Calculated properties

| Compound | Symmetry | System | Functional | Remark | Result |
|---|---|---|---|---|---|
| Cs3TaO8 | I-42m | Cl substituting for O (site 1 of 2), 1 in 16 | LDA | doubtful: it includes the strain energy of another functional's geometry | energy of substitution 0.14 eV |
| KNa2SbS4 | I-42m | - | SevenNet-l3i5 (machine-learned potential) | - | maximum zone-centre vibrational frequency of the computational cell 366.7 1/cm |
| Fe9In2GeC3 | P-3m1 | - | PBE | - | electronic density of states near the Fermi level (within about 0.4 eV) 0.918 states/eV per atom; electron spin polarization in an energy window around EF -22.89 %; maximum local spin moment 1.464 Bohr magnetons |
| GaAlO3 (11-20) surface | R3m | 10.8 Å film | PBEsol | - | mean nearest-neighbour distance 1.849 Å; geometric slab thickness excluding atomic radii 10.55 Å; shortest interatomic distance d_min 1.704 Å |